At the r²SCAN+U shifted to the HSE06 gap level, rhombohedral Fe3Cm(BO3)4 [R32] shows a long-wavelength index of refraction of 1.96, an electronic dielectric constant of 3.82, an optical constant n at 589 nm of 2.01, a birefringence in the long-wavelength limit of 0.076, a birefringence (λ = 589 nm) of 0.083 and an Abbe number Vd of 22. According to r²SCAN+rVV10 shifted to the HSE06 gap, ZnGa2Te3S [P1] has a long-wavelength index of refraction of 2.85, an electronic dielectric constant of 8.15, an optical constant n at 589 nm of 3.29, a birefringence in the long-wavelength limit of 0.105, a birefringence (λ = 589 nm) of 0.321 and an energy at which direct absorption first reaches 1 per micrometre of 2.17 eV. At the r²SCAN+rVV10 shifted to the HSE06 gap level, Cs2CdSnI6 [Fm-3m] shows a long-wavelength index of refraction of 2.38, an electronic dielectric constant of 5.64, an optical constant n at 589 nm of 3.10, an energy at which direct absorption first reaches 1 per micrometre of 1.98 eV, a calculated blueshift of the absorption onset from the bandgap of 0.91 eV and an energy at which direct absorption first reaches 10 per micrometre of 1.98 eV. According to r²SCAN shifted to the HSE06 gap, Ba4VN4 [P-1] has a long-wavelength index of refraction of 3.53, an electronic dielectric constant of 12.4, an optical constant n at 589 nm of 2.80, a birefringence in the long-wavelength limit of 1.254, a birefringence (λ = 589 nm) of 0.192 and an energy at which direct absorption first reaches 1 per micrometre of 0.46 eV. At the r²SCAN shifted to the HSE06 gap level, rhombohedral K2TlYF6 [R3] shows a long-wavelength index of refraction of 1.51, an electronic dielectric constant of 2.28, an optical constant n at 589 nm of 1.53, a birefringence in the long-wavelength limit of 0.003, a birefringence (λ = 589 nm) of 0.002 and an Abbe number Vd of 46. At the r²SCAN+rVV10 shifted to the HSE06 gap level, rhombohedral GeSb2Se4 [R-3m] shows a long-wavelength index of refraction of 5.21, an electronic dielectric constant of 27.1, an optical constant n at 589 nm of 5.76, a birefringence in the long-wavelength limit of 0.340, a birefringence (λ = 589 nm) of 1.137 and an energy at which direct absorption first reaches 1 per micrometre of 0.79 eV. At the r²SCAN+U+rVV10 shifted to the HSE06 gap level, TlCrGeCl6 [P312] shows a long-wavelength index of refraction of 2.01, an electronic dielectric constant of 4.03, an optical constant n at 589 nm of 2.10, a birefringence in the long-wavelength limit of 0.033, a birefringence (λ = 589 nm) of 0.036 and an energy at which direct absorption first reaches 1 per micrometre of 2.67 eV. At the r²SCAN+rVV10 shifted to the HSE06 gap level, monoclinic ThSe2Cl2 [C2/m] shows a long-wavelength index of refraction of 2.22, an electronic dielectric constant of 4.95, an optical constant n at 589 nm of 2.36, a birefringence in the long-wavelength limit of 0.323, a birefringence (λ = 589 nm) of 0.450 and an energy at which direct absorption first reaches 1 per micrometre of 2.51 eV. At the r²SCAN+rVV10 shifted to the HSE06 gap level, triclinic C24H24Cl6Cu2N4O8 [P-1] shows a long-wavelength index of refraction of 1.68, an electronic dielectric constant of 2.81, an optical constant n at 589 nm of 1.70, a birefringence in the long-wavelength limit of 0.242, a birefringence (λ = 589 nm) of 0.263 and an Abbe number Vd of 37. At the r²SCAN+rVV10 shifted to the HSE06 gap level, triclinic C12H24N2O6S2V [P1] shows a long-wavelength index of refraction of 1.66, an electronic dielectric constant of 2.76, an optical constant n at 589 nm of 1.68, a birefringence in the long-wavelength limit of 0.107, a birefringence (λ = 589 nm) of 0.114 and an Abbe number Vd of 52. According to r²SCAN shifted to the HSE06 gap, Ag5ScF8 [I-4] has a long-wavelength index of refraction of 1.83, an electronic dielectric constant of 3.35, an optical constant n at 589 nm of 1.87, a birefringence in the long-wavelength limit of 0.000, a birefringence (λ = 589 nm) of 0.004 and an energy at which direct absorption first reaches 1 per micrometre of 3.20 eV. At the r²SCAN+rVV10 shifted to the HSE06 gap level, tetragonal Tl4Ru2OCl10 [I4/mmm] shows a long-wavelength index of refraction of 2.28, an electronic dielectric constant of 5.19, an optical constant n at 589 nm of 2.49, a birefringence in the long-wavelength limit of 0.410, a birefringence (λ = 589 nm) of 0.774 and an energy at which direct absorption first reaches 1 per micrometre of 1.85 eV. According to r²SCAN shifted to the HSE06 gap + SOC, monoclinic PbGaBrCl4 [C2/m] has a long-wavelength index of refraction of 1.84, an electronic dielectric constant of 3.39, an optical constant n at 589 nm of 1.90, a birefringence in the long-wavelength limit of 0.091, a birefringence (λ = 589 nm) of 0.105 and an Abbe number Vd of 19. According to r²SCAN+rVV10 shifted to the HSE06 gap, hexagonal CsZnAs [P-6m2] has a long-wavelength index of refraction of 2.82, an electronic dielectric constant of 7.96, an optical constant n at 589 nm of 3.20, a birefringence in the long-wavelength limit of 0.675, a birefringence (λ = 589 nm) of 0.756 and an energy at which direct absorption first reaches 1 per micrometre of 1.23 eV. According to r²SCAN+rVV10 shifted to the HSE06 gap, monoclinic P11H3 [Cm] has a long-wavelength index of refraction of 2.72, an electronic dielectric constant of 7.40, an optical constant n at 589 nm of 3.00, a birefringence in the long-wavelength limit of 0.164, a birefringence (λ = 589 nm) of 0.259 and an energy at which direct absorption first reaches 1 per micrometre of 2.25 eV. At the r²SCAN+rVV10 shifted to the HSE06 gap level, monoclinic C14H15N3O [P21] shows a long-wavelength index of refraction of 1.74, an electronic dielectric constant of 3.01, an optical constant n at 589 nm of 1.77, a birefringence in the long-wavelength limit of 0.153, a birefringence (λ = 589 nm) of 0.169 and an Abbe number Vd of 30. At the r²SCAN shifted to the HSE06 gap level, trigonal BaMnPoO6 [P312] shows a long-wavelength index of refraction of 2.11, an electronic dielectric constant of 4.44, an optical constant n at 589 nm of 2.20, a birefringence in the long-wavelength limit of 0.170, a birefringence (λ = 589 nm) of 0.214 and an Abbe number Vd of 14. According to r²SCAN shifted to the HSE06 gap, HfV2O7 [Pa-3] has a long-wavelength index of refraction of 1.94, an electronic dielectric constant of 3.77, an optical constant n at 589 nm of 2.01, an Abbe number Vd of 18, an energy at which direct absorption first reaches 1 per micrometre of 4.24 eV and a calculated blueshift of the absorption onset from the bandgap of 0.10 eV. At the r²SCAN shifted to the HSE06 gap level, KTlSc2S4 [P-6m2] shows a long-wavelength index of refraction of 2.48, an electronic dielectric constant of 6.16, an optical constant n at 589 nm of 2.65, a birefringence in the long-wavelength limit of 0.012, a birefringence (λ = 589 nm) of 0.023 and an energy at which direct absorption first reaches 1 per micrometre of 3.39 eV. At the r²SCAN shifted to the HSE06 gap level, rhombohedral Pr2ZnGeO6 [R-3] shows a long-wavelength index of refraction of 2.05, an electronic dielectric constant of 4.19, an optical constant n at 589 nm of 2.08, a birefringence in the long-wavelength limit of 0.057, a birefringence (λ = 589 nm) of 0.059 and an Abbe number Vd of 45. According to r²SCAN shifted to the HSE06 gap, triclinic Ti3TeO8 [P1] has a long-wavelength index of refraction of 1.86, an electronic dielectric constant of 3.45, an optical constant n at 589 nm of 1.90, a birefringence in the long-wavelength limit of 0.169, a birefringence (λ = 589 nm) of 0.190 and an Abbe number Vd of 25. At the r²SCAN shifted to the HSE06 gap level, trigonal Cs2Bi2Ga2O7 [P-3m1] shows a long-wavelength index of refraction of 1.83, an electronic dielectric constant of 3.33, an optical constant n at 589 nm of 1.87, a birefringence in the long-wavelength limit of 0.038, a birefringence (λ = 589 nm) of 0.046 and an Abbe number Vd of 26. At the r²SCAN shifted to the HSE06 gap level, monoclinic K2SnP2O7 [P21/c] shows a long-wavelength index of refraction of 1.66, an electronic dielectric constant of 2.77, an optical constant n at 589 nm of 1.69, a birefringence in the long-wavelength limit of 0.025, a birefringence (λ = 589 nm) of 0.030 and an Abbe number Vd of 37. At the r²SCAN+rVV10 shifted to the HSE06 gap level, Te2SO7 [Pmn21] shows a long-wavelength index of refraction of 2.02, an electronic dielectric constant of 4.08, an optical constant n at 589 nm of 2.07, a birefringence in the long-wavelength limit of 0.023, a birefringence (λ = 589 nm) of 0.027 and an Abbe number Vd of 26.